DFT results

compound & symmetry & system & method & remark & result \\
\hline
O$_{12}$Sc$_6$Ta & R-3 & - & DFT (PBEsol) & - & density of states within about 0.4 eV of the Fermi level 0.582 states/eV per atom; shear modulus (Hill average) 68.21 GPa; Young's modulus (Hill average) 180.3 GPa; elastic constant C11 252.6 GPa; elastic constant C12 135.4 GPa; elastic constant C13 109.1 GPa \\
Ba$_2$Cu$_2$Mg & P4/mbm & neutral Ba vacancy defect, 40-atom cell & r2SCAN+SOC & - & density of states within about 0.4 eV of the Fermi level 0.637 states/eV per atom \\
RuSn$_2$ & I4/mcm & Pt incorporated on the Sn sublattice, 1 in 16 & HSE06 hybrid DFT & - & density of states within about 0.4 eV of the Fermi level 0.438 states/eV per atom \\
HfOZr & P2/m & - & LAK & - & density of states within about 0.4 eV of the Fermi level 0.246 states/eV per atom \\
MoN$_6$TaW$_4$ & P3m1 & O incorporated on the N sublattice (site 2 of 6), 1 in 24 & r2SCAN meta-GGA & - & density of states within about 0.4 eV of the Fermi level 0.621 states/eV per atom \\
Hf6B3N2 & C2/m & - & DFT (PBEsol) & - & density of states within about 0.4 eV of the Fermi level 0.389 states/eV per atom \\
Si$_3$Y & I4/mmm & Ni incorporated on the Si sublattice (site 2 of 2), 1 in 24 & AM05 & - & density of states within about 0.4 eV of the Fermi level 0.362 states/eV per atom \\
NbPtS$_4$ & P2/m & - & HSE06+D3(BJ) & - & density of states within about 0.4 eV of the Fermi level 0.408 states/eV per atom \\
C54 TiSi2 & Fddd & Ag substituting for Si, 1 in 24 & HSE06 hybrid DFT & - & density of states within about 0.4 eV of the Fermi level 0.330 states/eV per atom \\
Fe$_2$GePt$_5$ & Pbam & - & HSE06 hybrid DFT & - & density of states within about 0.4 eV of the Fermi level 0.212 states/eV per atom; largest spin moment on one atom 3.593 μB \\
Al$_6$CoCu$_2$Ni$_3$ & P4mm & Hg incorporated on the Al sublattice (site 2 of 6), 16.7% Hg & HLE17 & - & density of states within about 0.4 eV of the Fermi level 0.314 states/eV per atom; spin polarisation near the Fermi level 1.35 %; net spin moment of the cell 0.657 μB; largest spin moment on one atom 0.756 μB \\
BiPd$_6$Zr & P4/mmm & Pb incorporated on the Bi sublattice, 1 in 4 & vdW-DF2 & - & density of states within about 0.4 eV of the Fermi level 0.399 states/eV per atom \\
Au5Cu7 & C2/m & neutral Cu vacancy (site 4 of 4), 36-atom cell & HSE06 hybrid DFT & - & density of states within about 0.4 eV of the Fermi level 0.223 states/eV per atom \\
Mn5Si3-type Si$_3$Zr$_5$ & P6$_3$/mcm & Pb incorporated on the Si sublattice, 5.56% Pb & HSE06 hybrid DFT & - & density of states within about 0.4 eV of the Fermi level 0.372 states/eV per atom \\
L12 Pd$_3$Ti & Pm-3m & - & HSE06 hybrid DFT & doubtful: the average over energy may be far from the value at the Fermi level itself, and can even change the other way & density of states within about 0.4 eV of the Fermi level 0.366 states/eV per atom \\
Au$_{15}$Pt & P-6m2 & - & r2SCAN+SOC & - & density of states within about 0.4 eV of the Fermi level 0.325 states/eV per atom \\
Ge$_4$Ni$_7$ & P-6m2 & neutral Ni on the Ge site (10-fold site), 33-atom cell & MVS & - & density of states within about 0.4 eV of the Fermi level 0.589 states/eV per atom \\
CsCu$_4$Se$_3$ & P4/mmm & - & r2SCAN meta-GGA & - & density of states within about 0.4 eV of the Fermi level 0.493 states/eV per atom \\
Sc$_4$SeTe$_4$ & P-1 & - & r2SCAN-L & - & density of states within about 0.4 eV of the Fermi level 0.508 states/eV per atom \\
ZrFe2Zn20 & Fd-3m & - & DFT (PBEsol) & - & density of states within about 0.4 eV of the Fermi level 0.306 states/eV per atom; shear modulus (Hill average) 68.18 GPa; Young's modulus (Hill average) 171.3 GPa; elastic constant C11 200.8 GPa; elastic constant C12 75.31 GPa; elastic constant C44 72.07 GPa \\
hafnium digermanide & C2/c & Si incorporated on the Ge sublattice (8-fold site), 1 in 20 & r2SCAN meta-GGA & - & density of states within about 0.4 eV of the Fermi level 0.272 states/eV per atom \\
GaRh$_2$SiY & P4/nmm & Hf incorporated on the Y sublattice, 1 in 8 & r2SCAN meta-GGA & - & density of states within about 0.4 eV of the Fermi level 0.429 states/eV per atom \\
2H-tantalum(IV) selenide & P6$_3$/mmc & Sb incorporated on the Se sublattice, 1 in 16 & OFR2 & doubtful: the cells may differ in a second way, such as a distortion that only some of them made, so their differences needn't come from the stated change & density of states within about 0.4 eV of the Fermi level 0.660 states/eV per atom \\
ZrNbMo & Imma & - & DFT (PBEsol) & - & density of states within about 0.4 eV of the Fermi level 1.038 states/eV per atom \\